DFT results

At the GGA-PBEsol level, BeHg3Te4 in P-43m shows a Voigt–Reuss–Hill shear modulus of 17.57 GPa, a Hill-averaged Young's modulus of 46.76 GPa, a maximum zone-centre vibrational frequency of the computational cell of 404.5 cm⁻¹, a ΔH_mix relative to HgTe (F-43m) and BeTe (F-43m) of 31.88 meV/atom, a νH of 0.331 and a longitudinal wave speed cL in a polycrystal of 3.041 km/s.